Computed values

rutile tin dioxide, iron at an interstitial site, charge +3, 5 unpaired electrons by DFT (PBEsol) (remark: rough, as an atom is too loosely held to be harmonic) => Fe–O bond-stretching force constant (2 nearest O neighbours) 10.6 eV/Å², Fe–O stretching force constant for the 3rd to 6th nearest O atoms 1.2 eV/Å²